DFT-PBEsol run on CaCuSn in P31m, neutral Sn vacancy, 27-atom cell finished: DOS within ~0.4 eV of EF = 0.514 states/eV per atom
DFT-HSE06 run on NbPd2Al in P4/mmm, Ge substituting for Al, 1 in 8 (remark: doubtful: the average over energy may be far from the value at the Fermi level itself, and can even change the other way) finished: DOS within ~0.4 eV of EF = 0.500 states/eV per atom
BLYP run on MoSi5C6 in P3m1, #156 finished: DOS within ~0.4 eV of EF = 0.186 states/eV per atom
BEEF-vdW run on Zr4NiS8 in C2/m, #12, neutral S vacancy (V_{S}) (site 3 of 3), 26-atom cell finished: DOS within ~0.4 eV of EF = 0.431 states/eV per atom
DFT-HSE06 run on WMo2Ge3Si3 in Cm, #8 finished: DOS within ~0.4 eV of EF = 0.079 states/eV per atom
DFT-r2SCAN run on LaRh6Si4 in P-6m2, #187 finished: DOS within ~0.4 eV of EF = 0.345 states/eV per atom
SCAN run on Cr5B2Ge in I4/mcm finished: DOS within ~0.4 eV of EF = 0.957 states/eV per atom
HSEsol run on Ti2Pd3 in C2/m, #12, Al incorporated on the Pd sublattice (Al_{Pd}) (next to 7 Pd and 5 Ti), 1 in 18 finished: DOS within ~0.4 eV of EF = 0.468 states/eV per atom